DFT results

1. amorphous In-Ga-Zn oxide (In:Ga:Zn = 2:1:1), O atom (neighbours Zn at 1.98 Å (which has 4 O), In at 2.11 Å (6 O), In at 2.18 Å (6 O), In at 2.19 Å (5 O); 2.28 Å from the defect) at an O vacancy (charge +2; the missing O was bonded to 3 In and 1 Zn; nearest metals In at 2.2 Å, In at 2.4 Å, In at 2.4 Å, Zn at 2.9 Å and Ga at 3.5 Å): r2SCAN ΔSCF (remark: not checked against measurements; a learned potential made the glass; includes a lasting rearrangement of the glass; without the cell's charged background, about 0.2 eV higher per unit of positive charge) oxygen 1s core-level binding energy minus its mean value in the film without defects 0.16 eV
2. amorphous ternary oxide containing gallium and zinc in a mole ratio of 1 to 5, O atom (of a hydroxyl; neighbours Zn at 1.98 Å (which has 4 O), Ga at 2.04 Å (5 O); H at 0.970 Å; 0.97 Å from the defect) at interstitial H (charge -1; as a hydroxyl; nearest metals Zn at 2.4 Å, Zn at 2.4 Å, Zn at 2.5 Å, Ga at 2.6 Å and Zn at 2.8 Å): LAK ΔSCF on r2SCAN geometries (remark: a learned potential made the glass; metals trap two of the electrons, and in HSE06 such forms are almost never as stable as charge +1; without the cell's charged background, about 0.2 eV higher per unit of positive charge) oxygen 1s core-level binding energy minus its mean value in the film without defects 1.15 eV
3. TiN(001)/monoclinic ZrO2(010)/TiN(001) capacitor with excess oxygen (5.5 atoms/nm²), O atom (bonded to 3 Zr at 2.10 to 2.26 Å and 1 Y at 2.25 Å; bonded to the added Y; 4.5 Å into the monoclinic ZrO2(010) from the electrode's outer plane) at Y on Zr's site (2.9 Å into the monoclinic ZrO2(010) from the electrode's outer plane) in a stack: PBEsol ΔSCF on r2SCAN geometries (remark: atoms' shifts narrowly missed their lab check; one small model of the interface) defect-induced shift in the O 1s binding energy of the same atom -0.11 eV, contribution of initial-state effects to the oxygen 1s XPS shift compared with the same atom without the defect -0.20 eV, screening part of the defect-induced O 1s core-level shift (same atom, with vs. without the defect) 0.09 eV
4. HfO2/SiO2 on Si0.5Ge0.5(001) strained to Si, O atom (bonded to 2 Si at 1.60 Å with an angle of 158°; 4.2 Å from the defect's centre; 3.0 Å into the amorphous SiO2 from the SiO2/HfO2 interface nearest the channel's upper face) at a Si dangling bond (backed by two Si and one Ge) with added F (charge 0; 0.2 Å into the amorphous SiO2 from the Si0.5Ge0.5/SiO2 interface at the channel's upper face) in a stack: PBEsol ΔSCF on HSE06 geometries (remark: atoms' shifts narrowly missed their lab check; one small model of the interface; the alloy is an ordered stand-in) defect-induced shift in the O 1s binding energy of the same atom -0.04 eV, contribution of initial-state effects to the oxygen 1s XPS shift compared with the same atom without the defect -0.06 eV, screening part of the defect-induced O 1s core-level shift (same atom, with vs. without the defect) 0.02 eV
5. amorphous In-Zn oxide (In:Zn = 1:2), O atom (neighbours Zn at 1.93 Å (which has 4 O), Zn at 2.00 Å (3 O), In at 2.15 Å (5 O), Zn at 2.45 Å (6 O); 2.92 Å from the defect) at interstitial H (charge -1; as H on metal; nearest metals Zn at 1.6 Å, Zn at 1.8 Å, Zn at 2.5 Å, In at 2.9 Å and Zn at 3.3 Å): HSE06 ΔSCF on r2SCAN geometries (remark: not checked against measurements; a learned potential made the glass; usually not the lowest form at this charge; without the cell's charged background, about 0.2 eV higher per unit of positive charge) oxygen 1s core-level binding energy minus its mean value in the film without defects -0.29 eV
6. amorphous HfO2 on amorphous InGa3Zn2O8, O atom (bonded to 2 Ga at 1.87 to 1.89 Å and 1 Ti at 2.12 Å; bonded to the added Ti; 4.1 Å into the amorphous InGa3Zn2O8 from the interface) at Ti on Ga's site with added H (charge +2; 2.7 Å into the amorphous InGa3Zn2O8 from the interface) in a stack: PBEsol ΔSCF on HSE06 geometries (remark: atoms' shifts narrowly missed their lab check; one small model of the interface; includes a wider rearrangement of the stack) ΔBE(O 1s) vs. the interior mean of defect-free amorphous InGa3Zn2O8 -0.21 eV, initial-state contribution to the O 1s core-level shift relative to the mean line position inside defect-free amorphous InGa3Zn2O8 -0.24 eV, total minus initial-state O 1s BE shift, both measured from the mean line inside the amorphous InGa3Zn2O8 with the defect absent 0.03 eV
7. amorphous ternary oxide containing indium and gallium in a mole ratio of 1 to 5, O atom (neighbours Ga at 1.82 Å (which has 4 O), Ga at 1.96 Å (5 O), In at 2.04 Å (5 O)), quenched structure 3, no defects: LAK ΔSCF on r2SCAN geometries (remark: not checked against measurements; a learned potential made the glass) oxygen 1s core-level binding energy minus its mean value in the film without defects -0.44 eV
8. amorphous indium gallium zinc oxide with an atomic ratio of In:Ga:Zn = 4:1:1, O atom (neighbours Ga at 1.88 Å (which has 4 O), Ga at 1.96 Å (4 O), Zn at 2.15 Å (3 O), In at 2.16 Å (5 O); 2.33 Å from the defect) at an O vacancy (charge 0; the missing O was bonded to 2 In, 1 Ga and 1 Zn; nearest metals Zn at 1.7 Å, Ga at 2.0 Å, In at 2.4 Å, In at 2.6 Å and Ga at 3.2 Å): LAK ΔSCF on r2SCAN geometries (remark: not checked against measurements; a learned potential made the glass) oxygen 1s core-level binding energy minus its mean value in the film without defects 1.25 eV
9. amorphous Al2O3/amorphous SiO2 heterostructure, O atom (bonded to 3 Si at 1.76 to 1.78 Å; 4.3 Å from the defect's centre; 3.0 Å into the amorphous SiO2 from the interface) at an O vacancy (charge +2; 4.8 Å into the amorphous SiO2 from the interface) in a stack: HSE06 ΔSCF (remark: atoms' shifts narrowly missed their lab check; one small model of the interface; atoms move off their sites) defect-induced shift in the O 1s binding energy of the same atom 2.69 eV
10. hydroxylated hexagonal La2O3(0001), with 10.0 OH per nm², O atom (in C6H19N3OTa; bonded to H and Ta, and to 2 La of the surface; donating an H bond to O) of the adsorbed product of the step O-Ta(NMe2)4* + H2O → O-Ta(NMe2)3(OH)* + HNMe2 (earlier: Ta(NMe2)5 binds at O-H and loses NMe2 as HNMe2), coverage 0.83 per nm²: HSE06 ΔSCF on r2SCAN+rVV10 geometries (remark: not checked against measurements; one of several forms of this termination; the surface is metastable, as it has a lower form; the product may have lower forms; a little less sure, as it converged slowly) ΔEB(O 1s) relative to O bound to 2 H in H2O(g) -5.23 eV
11. orthorhombic Hf0.5Zr0.5O2(100)/amorphous SiO2 stack, O atom (bonded to 1 Si at 1.62 Å, 1 Hf at 2.14 Å and 1 Zr at 2.22 Å; 2.6 Å from the defect's centre; at the interface) at an O vacancy with added N (charge -1; 0.3 Å into the orthorhombic Hf0.5Zr0.5O2 from the interface) in a stack: HSE06 ΔSCF (remark: atoms' shifts narrowly missed their lab check; one small model of the interface; the alloy is an ordered stand-in) O 1s XPS shift relative to the mean line of pristine orthorhombic Hf0.5Zr0.5O2 0.12 eV
12. orthorhombic Hf0.5Zr0.5O2 sandwiched between two TiN(111) electrodes with 5.6 extra O/nm², O atom (bonded to 1 Ti at 1.91 Å and 2 Zr at 2.01 to 2.13 Å; 2.5 Å from the defect's centre; 1.9 Å into the orthorhombic Hf0.5Zr0.5O2 from the electrode's outer plane that the polarization points away from) at interstitial O (1.5 Å into the orthorhombic Hf0.5Zr0.5O2 from the electrode's outer plane that the polarization points away from) in a stack: PBEsol ΔSCF on r2SCAN geometries (remark: atoms' shifts narrowly missed their lab check; one small model of the interface; the oxide has a head-to-head domain wall; includes a wider rearrangement of the stack; atoms move off their sites) defect-induced shift in the O 1s binding energy of the same atom -0.84 eV, contribution of initial-state effects to the oxygen 1s XPS shift compared with the same atom without the defect -1.06 eV, screening part of the defect-induced O 1s core-level shift (same atom, with vs. without the defect) 0.22 eV
13. bare monoclinic-phase HfO2 (001) substrate, O atom (bonded to O, and to O of the surface) of intact adsorbed O3, adsorbate coverage of 0.95 per nm²: HSE06 ΔSCF on r2SCAN+rVV10 geometries (remark: not checked against measurements; the surface is metastable, as it has a lower form; at best metastable, as a reacted form is lower; a bond of the surface opens; less sure, as electrons probably drifted into a level that the hole pulls down) O 1s core-level shift with respect to O bound to another O in gaseous O3 -0.93 eV
14. amorphous Al2O3 on single-layer MoS2, O atom (bonded to 2 Al at 1.70 to 1.71 Å with an angle of 111°; 0.0 Å from the defect's centre; 1.6 Å into the amorphous Al2O3 from the interface) at an O dangling bond (backed by two Al) (charge -1; 1.6 Å into the amorphous Al2O3 from the interface) in a stack: r2SCAN ΔSCF on HSE06+D3(BJ) geometries (remark: atoms' shifts narrowly missed their lab check; one small model of the interface) ΔBE(O 1s) vs. the interior mean of defect-free amorphous Al2O3 -2.41 eV
15. SiO2 on 4H-SiC(0001) and (000-1), O atom (bonded to 2 Si at 1.64 Å with an angle of 123°; 2.6 Å from the defect's centre; 1.7 Å into the amorphous SiO2 from the interface at the C face (000-1) of 4H-SiC) at an O vacancy (charge 0; 4.3 Å into the amorphous SiO2 from the interface at the C face (000-1) of 4H-SiC) in a stack: PBEsol ΔSCF on HSE06 geometries (remark: atoms' shifts narrowly missed their lab check; one small model of the interface) ΔBE(O 1s) vs. the interior mean of defect-free amorphous SiO2 -0.32 eV, initial-state contribution to the O 1s core-level shift relative to the mean line position inside defect-free amorphous SiO2 0.41 eV, total minus initial-state O 1s BE shift, both measured from the mean line inside the amorphous SiO2 with the defect absent -0.73 eV
16. bare C54-phase TiSi2(001), O atom (bonded to C, and to Ti of the surface) of intact adsorbed COS, adsorbate coverage of 0.64 per nm²: PBEsol ΔSCF on r2SCAN+rVV10 geometries (remark: not checked against measurements; the thin slab distorts; the surface is metastable, as it has a lower form; partly dissociated, with a bond stretched by over 18%) O 1s BE shift (after adding the work function of the surface without adsorbates, reference: O attached to C in COS vapor) -5.57 eV
17. amorphous Al2O3/amorphous InGaZnO4 heterostructure, O atom (bonded to 2 Al at 1.70 to 1.77 Å with an angle of 133°; 2.2 Å from the defect's centre; 2.2 Å into the amorphous Al2O3 from the interface) at an O vacancy (charge 0; 0.4 Å into the amorphous Al2O3 from the interface) in a stack: PBEsol ΔSCF on HSE06 geometries (remark: atoms' shifts narrowly missed their lab check; one small model of the interface; includes a wider rearrangement of the stack; not converged with the cell's size) ΔBE(O 1s) vs. the interior mean of defect-free amorphous Al2O3 -0.92 eV, initial-state contribution to the O 1s core-level shift relative to the mean line position inside defect-free amorphous Al2O3 -0.44 eV
18. amorphous SiO2 film on a β-Ga2O3(-201) substrate, O atom (bonded to 3 Si at 1.77 to 1.79 Å; 4.8 Å from the defect's centre; 4.2 Å into the amorphous SiO2 from the interface) at an O vacancy (charge +2; 1.3 Å into the amorphous SiO2 from the interface) in a stack: HSE06 ΔSCF (remark: atoms' shifts narrowly missed their lab check; one small model of the interface; includes a wider rearrangement of the stack; atoms move off their sites; includes this model's interface dipole) core-level O 1s binding-energy shift relative to the mean line inside the β-Ga2O3 without the defect 4.14 eV
19. amorphous indium gallium zinc oxide with an atomic ratio of In:Ga:Zn = 1:4:1, O atom (of a hydroxyl; neighbours Ga at 1.85 Å (which has 4 O), Ga at 1.87 Å (5 O); H at 1.062 Å; 1.06 Å from the defect) at interstitial H (charge -1; as a hydroxyl; nearest metals Ga at 2.3 Å, Ga at 2.5 Å, Ga at 2.5 Å, Ga at 2.9 Å and In at 3.3 Å): r2SCAN ΔSCF (remark: a learned potential made the glass; metals trap two of the electrons, and in HSE06 such forms are almost never as stable as charge +1; includes a lasting rearrangement of the glass; without the cell's charged background, about 0.2 eV higher per unit of positive charge) oxygen 1s core-level binding energy minus its mean value in the film without defects 1.08 eV
20. metal-insulator-metal stack (amorphous Al2O3, W(110) electrodes, O excess of 6.2 atoms/nm²), O atom (bonded to 1 Si at 1.66 Å and 3 Al at 1.96 to 2.05 Å; bonded to the added Si; 3.2 Å into the amorphous Al2O3 from the electrode's outer plane) at Si on Al's site (3.1 Å into the amorphous Al2O3 from the electrode's outer plane) in a stack: LAK ΔSCF on r2SCAN geometries (remark: atoms' shifts narrowly missed their lab check; one small model of the interface; the stack has a lower, rebuilt form; includes a wider rearrangement of the stack; the shift's zero is unsure by a few tenths of an eV) O 1s core-level shift relative to the mean binding energy 3 to 5.5 Å from the metal in defect-free amorphous Al2O3 1.08 eV
21. amorphous ZrO2/amorphous Al2O3 heterostructure, O atom (bonded to 3 Al at 1.74 to 1.85 Å; 2.4 Å from the defect's centre; 3.0 Å into the amorphous Al2O3 from the interface) at an O vacancy (charge 0; 2.0 Å into the amorphous Al2O3 from the interface) in a stack: HSE06 ΔSCF (remark: atoms' shifts narrowly missed their lab check; one small model of the interface; includes this model's interface dipole) ΔBE(O 1s) vs. the interior mean of defect-free amorphous ZrO2 0.84 eV
22. amorphous HfO2/amorphous In2O3 heterostructure, O atom (bonded to 1 H at 0.97 Å and 2 In at 2.10 to 2.22 Å; bonded to the added H; 3.0 Å into the amorphous In2O3 from the interface) at Al on In's site with added H (charge +1; 3.5 Å into the amorphous In2O3 from the interface) in a stack: r2SCAN ΔSCF on HSE06 geometries (remark: atoms' shifts narrowly missed their lab check; one small model of the interface; includes a wider rearrangement of the stack) ΔBE(O 1s) vs. the interior mean of defect-free amorphous In2O3 1.35 eV
23. OH-terminated α-cristobalite SiO2(101) bearing 4.9 single Si–OH groups per square nanometer, O atom (in C3H8O2V; bonded to V) of the adsorbed product of the step O-VO(OiPr)2* → O-VHO(OiPr)* + Me2C=O (earlier: VO(OiPr)3 binds at O-H and loses OiPr as iPrOH), adsorbate coverage of 0.61 per nm²: r2SCAN ΔSCF on r2SCAN+rVV10 geometries (remark: not checked against measurements; the product may have lower forms) core-level O 1s binding-energy shift (relative to O bonded to V in gaseous VO(OiPr)3) 0.47 eV, initial-state part of the O 1s shift (relative to O bonded to V in gaseous VO(OiPr)3) 0.88 eV, final-state (screening) part of the O 1s shift (relative to O bonded to V in gaseous VO(OiPr)3) -0.41 eV
24. bare rutile-phase SnO2 (110) substrate, O atom (in C5H7O2; bonded to C, and to Sn of the surface; one of 2 alike) of reacted acetylacetone (enol) (split into C5H7O2 (on Sn) and H (on O)), adsorbate coverage of 0.78 per nm²: r2SCAN ΔSCF on r2SCAN+rVV10 geometries (remark: not checked against measurements; other products may be lower) O 1s binding energy shift relative to O bonded to C in gas-phase acetylacetone 0.52 eV, initial-state part of the O 1s shift (relative to O bonded to C in gaseous Hacac) 1.85 eV, final-state effect on the O 1s binding-energy shift with respect to O bonded to C in gaseous acetylacetone -1.33 eV
25. amorphous ternary oxide containing indium and gallium in a mole ratio of 2 to 1, O atom (neighbours Ga at 1.84 Å (which has 4 O), In at 2.08 Å (5 O), In at 2.19 Å (5 O); 2.13 Å from the defect) at an O vacancy (charge +2; the missing O was bonded to 2 In and 1 Ga; nearest metals Ga at 2.0 Å, In at 2.3 Å, In at 2.6 Å, Ga at 2.9 Å and Ga at 3.7 Å): r2SCAN ΔSCF (remark: not checked against measurements; a learned potential made the glass; without the cell's charged background, about 0.2 eV higher per unit of positive charge) oxygen 1s core-level binding energy minus its mean value in the film without defects 0.34 eV
26. hydroxylated (001) surface of anatase TiO2 with 4.7 terminal OH groups per nm², O atom (in C11H19O2Ti; bonded to H and Ti, and to Ti of the surface) of the adsorbed product of the step O-Ti(C5Me5)(OMe)2* + H2O → O-Ti(C5Me5)(OH)(OMe)* + MeOH (earlier: Ti(C5Me5)(OMe)3 binds at O-H and loses OMe as MeOH), adsorbate coverage of 0.78 per nm²: PBEsol ΔSCF on r2SCAN+rVV10 geometries (remark: not checked against measurements; the real surface's full reconstruction is left out; the product may have lower forms) ΔEB(O 1s) relative to O bound to 2 H in H2O(g) -2.41 eV
27. amorphous ternary oxide containing indium and gallium in a mole ratio of 3 to 1, O atom (neighbours In at 2.14 Å (which has 4 O), In at 2.15 Å (5 O), In at 2.29 Å (5 O), In at 2.37 Å (6 O)), quenched structure 6, no defects: LAK ΔSCF on r2SCAN geometries (remark: not checked against measurements; a learned potential made the glass) oxygen 1s core-level binding energy minus its mean value in the film without defects 0.56 eV
28. amorphous indium gallium zinc oxide with an atomic ratio of In:Ga:Zn = 2:1:3, O atom (neighbours In at 2.08 Å (which has 5 O), In at 2.09 Å (4 O), In at 2.18 Å (6 O); 2.61 Å from the defect) at an O vacancy (charge 0; the missing O was bonded to 3 In and 1 Zn; nearest metals In at 1.7 Å, Zn at 1.9 Å, In at 2.5 Å, In at 2.6 Å and In at 3.2 Å): HSE06 ΔSCF on r2SCAN geometries (remark: not checked against measurements; a learned potential made the glass; includes a lasting rearrangement of the glass) oxygen 1s core-level binding energy minus its mean value in the film without defects -1.15 eV
29. bare Rh(111), O atom (in Cl2OW; bonded to W, and to Rh of the surface) of reacted WOCl4 (split into Cl2OW (on Rh) and 2 × Cl (on Rh)), coverage 1.01 per nm²: r2SCAN ΔSCF on r2SCAN+rVV10 geometries (remark: not checked against measurements; other products may be lower) O 1s BE shift (after adding the work function of the surface without adsorbates, reference: O attached to W in WOCl4 vapor) -3.42 eV, O 1s BE shift, initial-state part (adsorbate-free surface WF added, reference: O bonded to W in gas-phase WOCl4) -0.76 eV, electronic relaxation part of the work-function-corrected oxygen 1s XPS shift vs. O attached to W in WOCl4 vapour (Φ of the adsorbate-free surface added) -2.66 eV
30. amorphous Al2O3 film on a β-Ga2O3(-201) substrate, O atom (bonded to 2 Al at 1.83 to 1.85 Å and 1 Ga at 2.02 Å; 4.4 Å from the defect's centre; 1.0 Å into the amorphous Al2O3 from the interface) at an O vacancy (charge +2; 0.8 Å into the β-Ga2O3 from the interface) in a stack: HSE06 ΔSCF (remark: atoms' shifts narrowly missed their lab check; one small model of the interface; the glass has partly ordered; includes a wider rearrangement of the stack; includes this model's interface dipole) core-level O 1s binding-energy shift relative to the mean line inside the β-Ga2O3 without the defect 0.95 eV
31. SiO2 film on a relaxed Si0.25Ge0.75(001) substrate, O atom (bonded to 2 Si at 1.61 to 1.65 Å with an angle of 135°; 3.4 Å from the defect's centre; 1.4 Å into the amorphous SiO2 from the interface) at a Ge dangling bond (backed by two Si and one Ge) (charge -1; 0.7 Å into the Si0.25Ge0.75 from the interface) in a stack: PBEsol ΔSCF on HSE06 geometries (remark: atoms' shifts narrowly missed their lab check; one small model of the interface; the alloy is an ordered stand-in) ΔBE(O 1s) vs. the interior mean of defect-free amorphous SiO2 -1.30 eV, initial-state contribution to the O 1s core-level shift relative to the mean line position inside defect-free amorphous SiO2 -0.52 eV, total minus initial-state O 1s BE shift, both measured from the mean line inside the amorphous SiO2 with the defect absent -0.78 eV
32. β-Si3N4(0001) with 6.0 Si-H and 6.0 NH per nm², O atom (bonded to Si of the surface; accepting an H bond from N) of reacted O3 (split into OH (with H from the slab, on Si), O (on Si) and O (on N)), coverage 0.67 per nm²: HSE06 ΔSCF on r2SCAN+rVV10 geometries (remark: not checked against measurements; other products may be lower; less sure, as electrons probably drifted into a level that the hole pulls down) ΔEB(O 1s) vs. gaseous O3 (O bonded to 2 O) -14.35 eV